DFT results

formula & system & method & remark & ¹⁷O quadrupole coupling C_Q (eQV_zz/h) [MHz] \\
\hline
amorphous InGaZnO$_4$ quenched at 3 K/ps & O atom (bonded to 1 In, 1 Ga and 2 Zn; 3.92 Å from the defect) at interstitial H (charge +1; as a hydroxyl; nearest metals Ga at 2.5 Å, Zn at 2.7 Å, Zn at 2.7 Å, In at 2.8 Å and Zn at 2.8 Å) & HSE06 on r²SCAN geometries & such values missed their lab check; a learned potential made the glass & 3.04 \\